- Hf4CoP (P4/mcc): LAK (remark: doubtful: it includes the strain energy of another functional's geometry) formation energy -0.50 eV per atom